Calculated properties

(301) boundary between rutile TiO₂ grains tilted symmetrically about [010]
functional: DFT (r2SCAN)
remark: from thin grains and few k-points, so it can be tenths of an eV off; may depend on the cell's size
highest occupied state energy referenced to the bulk valence-band maximum: -0.08 eV
energy of the lowest empty state relative to the bulk conduction-band edge: 0.09 eV

(1̄01) twin boundary in m-HfO₂
functional: DFT-PBEsol
remark: from thin grains and few k-points, so it can be tenths of an eV off
highest occupied state energy referenced to the bulk valence-band maximum: 0.05 eV
energy of the lowest empty state relative to the bulk conduction-band edge: 0.07 eV